Computed values

At the PBEsol on HSE06 geometries level, the vacancy-Cl pair (V_Si–Cl_C) in 4H-SiC (4H structure, spin-1 center with net charge +1, h site of the Si sublattice and k site of the C sublattice, roughly Cs symmetry) (remark: such values missed their lab check; not corrected for spin contamination) shows a D_SS of 1634 MHz and a magnitude of the spin-spin contribution to the fine-structure parameter E of 186 MHz.